According to r2SCAN+rVV10, melt-quenched amorphous Se76Si24 (remark: a learned potential made the glass) has a mean Born charge (Se) of -0.70 e and a mean Born charge (Si) of 2.23 e.

At the r2SCAN+rVV10 level, melt-quenched amorphous HfO2-Nb2O5-Y2O3 (molar ratio 67.5:20.5:11.9) (remark: a learned potential made the glass) shows a mean Born charge (Hf) of 5.08 e, a mean Born charge (Nb) of 5.79 e, a mean Born charge (O) of -2.48 e and a mean Born charge (Y) of 4.06 e.

At the r2SCAN+rVV10 level, amorphous Ta67Bi21Al6W6 oxide (remark: a learned potential made the glass) shows a mean Born charge (Al) of 3.31 e, a mean Born charge (Bi) of 4.51 e, a mean Born charge (O) of -2.43 e, a mean Born charge (Ta) of 6.02 e and a mean Born charge (W) of 5.80 e.

According to r2SCAN+rVV10, melt-quenched amorphous Sc2O3/La2O3-doped Al2O3 (12 mol% Sc2O3 and 8 mol% La2O3) (remark: a learned potential made the glass) has a mean Born charge (Al) of 2.73 e, a mean Born charge (La) of 3.93 e, a mean Born charge (O) of -1.95 e and a mean Born charge (Sc) of 3.48 e.

At the r2SCAN+rVV10 level, melt-quenched amorphous Al2O3-Y2O3-SiO2-HfO2 (molar ratio 34.4:18.3:29:18.3) (remark: a learned potential made the glass) shows a mean Born charge (Al) of 2.81 e, a mean Born charge (Hf) of 4.52 e, a mean Born charge (O) of -2.00 e, a mean Born charge (Si) of 3.24 e and a mean Born charge (Y) of 3.69 e.

According to r2SCAN+rVV10, melt-quenched amorphous Al0.61Ba0.39ON0.2 (remark: a learned potential made the glass) has a mean Born charge (Al) of 2.45 e, a mean Born charge (Ba) of 2.65 e, a mean Born charge (N) of -2.29 e and a mean Born charge (O) of -2.07 e.

At the r2SCAN+rVV10 level, melt-quenched amorphous Hf0.39Zr0.36La0.25O1.71N0.11 (remark: a learned potential made the glass) shows a mean Born charge (Hf) of 4.88 e, a mean Born charge (La) of 4.29 e, a mean Born charge (N) of -3.10 e, a mean Born charge (O) of -2.59 e and a mean Born charge (Zr) of 5.00 e.

At the r2SCAN+rVV10 level, melt-quenched amorphous In2O3-SnO2 (37 mol% In2O3, balance SnO2) (remark: a learned potential made the glass) shows a mean Born charge (In) of 3.35 e, a mean Born charge (O) of -2.12 e and a mean Born charge (Sn) of 4.03 e.

At the r2SCAN+rVV10 level, melt-quenched amorphous Hf0.9Al0.1O1.57N0.26 (remark: a learned potential made the glass) shows a mean Born charge (Al) of 2.93 e, a mean Born charge (Hf) of 4.90 e, a mean Born charge (N) of -3.04 e and a mean Born charge (O) of -2.50 e.

At the r2SCAN+rVV10 level, melt-quenched amorphous ZrO2-TiO2 (35 mol% TiO2, balance ZrO2) (remark: a learned potential made the glass) shows a mean Born charge (O) of -2.60 e, a mean Born charge (Ti) of 4.97 e and a mean Born charge (Zr) of 5.31 e.

According to r2SCAN+rVV10, melt-quenched amorphous SiO2-ZnO-P2O5 (molar ratio 83.3:12.5:4.2) (remark: a learned potential made the glass; the cells have voids) has a mean Born charge (O) of -1.59 e, a mean Born charge (P) of 3.39 e, a mean Born charge (Si) of 3.21 e and a mean Born charge (Zn) of 1.88 e.

According to r2SCAN+rVV10, amorphous La66Al34 oxynitride with 16% N (remark: a learned potential made the glass) has a mean Born charge (Al) of 2.54 e, a mean Born charge (La) of 4.01 e, a mean Born charge (N) of -2.77 e and a mean Born charge (O) of -2.47 e.

At the r2SCAN+rVV10 level, melt-quenched amorphous Se58As31Te11 (remark: a learned potential made the glass) shows a mean Born charge (As) of 1.77 e, a mean Born charge (Se) of -1.08 e and a mean Born charge (Te) of 0.79 e.

According to r2SCAN+rVV10, melt-quenched amorphous Si0.81Ba0.19O0.3N1.01 (remark: a learned potential made the glass) has a mean Born charge (Ba) of 2.73 e, a mean Born charge (N) of -2.39 e, a mean Born charge (O) of -2.05 e and a mean Born charge (Si) of 3.07 e.

At the r2SCAN+rVV10 level, melt-quenched amorphous Al40O60 (remark: a learned potential made the glass) shows a mean Born charge (Al) of 2.75 e and a mean Born charge (O) of -1.83 e.

At the r2SCAN+rVV10 level, melt-quenched amorphous (Si3N4)0.625(AlN)0.375 (remark: a learned potential made the glass) shows a mean Born charge (Al) of 2.78 e, a mean Born charge (N) of -2.50 e and a mean Born charge (Si) of 3.27 e.

At the r2SCAN+rVV10 level, melt-quenched amorphous Al2O3-TiO2-TeO2 (molar ratio 20.5:15.7:63.9) (remark: a learned potential made the glass) shows a mean Born charge (Al) of 3.14 e, a mean Born charge (O) of -2.09 e, a mean Born charge (Te) of 4.07 e and a mean Born charge (Ti) of 4.66 e.

At the r2SCAN+rVV10 level, melt-quenched amorphous La2O3-HfO2-SiO2 (molar ratio 52.7:27.5:19.8) (remark: a learned potential made the glass) shows a mean Born charge (Hf) of 4.72 e, a mean Born charge (La) of 4.09 e, a mean Born charge (O) of -2.47 e and a mean Born charge (Si) of 3.15 e.

According to r2SCAN+rVV10, melt-quenched amorphous Al2O3-SnO2-In2O3-Ga2O3 (molar ratio 25.8:48.5:15.2:10.6) (remark: a learned potential made the glass) has a mean Born charge (Al) of 2.85 e, a mean Born charge (Ga) of 3.00 e, a mean Born charge (In) of 3.28 e, a mean Born charge (O) of -1.99 e and a mean Born charge (Sn) of 3.95 e.

At the r2SCAN+rVV10 level, amorphous As19S44Se37 (remark: a learned potential made the glass) shows a mean Born charge (As) of 1.73 e, a mean Born charge (S) of -0.58 e and a mean Born charge (Se) of -0.21 e.

At the r2SCAN+rVV10 level, melt-quenched amorphous ZnO-GeO2-WO3 (molar ratio 52:28:20) (remark: a learned potential made the glass) shows a mean Born charge (Ge) of 3.51 e, a mean Born charge (O) of -1.88 e, a mean Born charge (W) of 5.08 e and a mean Born charge (Zn) of 2.25 e.

According to r2SCAN+rVV10, melt-quenched amorphous In2O3-SnO2-WO3-SiO2 (molar ratio 23.5:42:22.2:12.3) (remark: a learned potential made the glass) has a mean Born charge (In) of 3.47 e, a mean Born charge (O) of -2.02 e, a mean Born charge (Si) of 3.46 e, a mean Born charge (Sn) of 4.11 e and a mean Born charge (W) of 5.26 e.

According to r2SCAN+rVV10, melt-quenched amorphous SiO2-MgO-Al2O3 (molar ratio 58.3:37.5:4.2) (remark: a learned potential made the glass) has a mean Born charge (Al) of 2.66 e, a mean Born charge (Mg) of 2.03 e, a mean Born charge (O) of -1.68 e and a mean Born charge (Si) of 3.10 e.

According to r2SCAN+rVV10, melt-quenched amorphous GeO2-doped HfO2 (5 mol% GeO2) (remark: a learned potential made the glass) has a mean Born charge (Ge) of 3.77 e, a mean Born charge (Hf) of 4.99 e and a mean Born charge (O) of -2.46 e.

According to r2SCAN+rVV10, melt-quenched amorphous TiO2-Ga2O3-La2O3-HfO2 (molar ratio 74.3:7.4:6.9:11.4) (remark: a learned potential made the glass) has a mean Born charge (Ga) of 3.41 e, a mean Born charge (Hf) of 5.37 e, a mean Born charge (La) of 4.49 e, a mean Born charge (O) of -2.55 e and a mean Born charge (Ti) of 5.04 e.

At the r2SCAN+rVV10 level, melt-quenched amorphous Si0.55B0.45O0.71N0.71 (remark: a learned potential made the glass; the cells have voids) shows a mean Born charge (B) of 2.09 e, a mean Born charge (N) of -2.09 e, a mean Born charge (O) of -1.75 e and a mean Born charge (Si) of 3.27 e.

According to r2SCAN+rVV10, melt-quenched amorphous Se50Ge34Te16 (remark: a learned potential made the glass) has a mean Born charge (Ge) of 2.35 e, a mean Born charge (Se) of -1.45 e and a mean Born charge (Te) of -0.46 e.

According to r2SCAN+rVV10, melt-quenched amorphous SiO2-CaO-ZrO2 (molar ratio 58:33:9) (remark: a learned potential made the glass) has a mean Born charge (Ca) of 2.39 e, a mean Born charge (O) of -1.83 e, a mean Born charge (Si) of 3.17 e and a mean Born charge (Zr) of 4.49 e.

According to r2SCAN+rVV10, melt-quenched amorphous Te63Se21Ge16 (remark: a learned potential made the glass) has a mean Born charge (Ge) of 2.34 e, a mean Born charge (Se) of -1.50 e and a mean Born charge (Te) of -0.09 e.

At the r2SCAN+rVV10 level, melt-quenched amorphous Al2O3-HfO2 (molar ratio 37.9:62.1) (remark: a learned potential made the glass) shows a mean Born charge (Al) of 2.94 e, a mean Born charge (Hf) of 4.71 e and a mean Born charge (O) of -2.16 e.

According to r2SCAN+rVV10, amorphous B70N30 at 3.190 g/cm³ (remark: a learned potential made the glass; the glass is under strong stress) has a mean Born charge (B) of 0.98 e and a mean Born charge (N) of -2.29 e.

According to r2SCAN+rVV10, amorphous B56Al18Mg18Si8 oxide (remark: a learned potential made the glass) has a mean Born charge (Al) of 2.78 e, a mean Born charge (B) of 2.19 e, a mean Born charge (Mg) of 2.06 e, a mean Born charge (O) of -1.62 e and a mean Born charge (Si) of 3.14 e.